DFT results

r2SCAN run on 4H-CSi, C-site Ba, hexagonal C position in the 4H lattice, charge q = +2, 2 unpaired e⁻ finished: distance from Ba to Si (the 4 nearest Si) = 2.75 Å, stretching force constant between Ba and Si (the 4 nearest Si) = 7.0 eV/Å²